gallium arsenide (GaAs), substitutional Mg on the Ga site neighboring substitutional B on the Ga site, charge -1, Cs symmetry, local vibrational mode: the 4th highest of 6
functional: DFT (r2SCAN)
share of the mode's kinetic energy (on the defect's Mg): 0.75
share of the mode's kinetic energy (on an As 2.53 Å from the defect's Mg, the higher in share of 2 such): 0.12
share of the mode's kinetic energy (on an As 2.53 Å from the defect's Mg, the lower in share of 2 such): 0.11
angle of the motion from a ⟨110⟩ direction (for the defect's Mg): 1 degrees

wurtzite GaN (P63mc), Al on Ga's site next to Si on Ga's site, charge +1, Cs symmetry, local vibrational mode: the 2nd highest of 9 found about its light atoms, mainly a stretch of N-Si
functional: DFT (r2SCAN)
remark: further local modes may be missing; may lie within the host's longitudinal optical band
share of the mode's kinetic energy (on an N 1.78 Å from the defect's Si): 0.58
share of the mode's kinetic energy (on the defect's Si): 0.19